| compound | symmetry | functional | remark | result |
|---|---|---|---|---|
| Sc6B2InSn | Fm-3m | rSCAN | doubtful: it includes the strain energy of another functional's geometry | energy of mixing from Sc3BSn and Sc3BIn in the Pm-3m structure -7.099 meV/atom |
| Al$_{2}$MgGeN$_{4}$ | No. 121 | RPA@r2SCAN | - | energy of formation -1.13 eV/atom |